Computed values

r2SCAN run on sodium metaborate (R-3c, no. 167) finished: formation energy = -2.44 eV/atom; vs experimental value: formation enthalpy -977 kJ/mol (298.15 K)
r2SCAN run on NbCoSi (Pnma, no. 62) finished: formation energy = -0.69 eV/atom
r2SCAN run on ThV₂O₆(SeO₃) (Pbcm, no. 57) finished: formation energy = -2.53 eV/atom
PBE run on YSiBr (P-3m1, no. 164) finished: formation energy = -1.24 eV/atom
r2SCAN run on Ni₂AlO₄ (Cmmm, no. 65) finished: formation energy = -1.80 eV/atom
vdW-DF-cx run on BaCdS2 (Cmc21) finished: formation energy = -1.44 eV/atom
r2SCAN+rVV10 run on CaPtN (P-6m2, no. 187) finished: formation energy = -0.72 eV/atom
r2SCAN run on CaO (P63/mmc) finished: formation energy = -3.05 eV/atom; vs experimental value: CaO (lime, Fm-3m): formation enthalpy -635.09 kJ/mol (298 K, calorimetry)
r2SCAN run on Li3SrCuN2 (I41md) finished: formation energy = -0.49 eV/atom
HSE06+D3 run on CaMgAsI (R-3m, no. 166) finished: formation energy = -1.37 eV/atom
r2SCAN run on Rb₂ZnTiO₄ (P2₁, no. 4) finished: formation energy = -2.37 eV/atom
r2SCAN run on Na₁₆O₇ (Fm-3m, no. 225) finished: formation energy = -1.19 eV/atom
r2SCAN+rVV10 run on Pb₃SnS₄ (Pm, no. 6) finished: formation energy = -0.62 eV/atom
optB86b-vdW run on K₂HgI₂F₂ (I4/mmm, no. 139) finished: formation energy = -1.66 eV/atom
r2SCAN+U run on Ni₂MnGeO₆ (R3, no. 146) finished: formation energy = -1.66 eV/atom
r2SCAN+rVV10 run on Tl₂GeI₄ (P2₁2₁2, no. 18) finished: formation energy = -0.52 eV/atom